compound	symmetry	method	mixing enthalpy with respect to P-62m NaSrP and P-62m NaBaP [meV/atom]
Na3BaSr2P3	Amm2	r2SCAN+SOC	3.531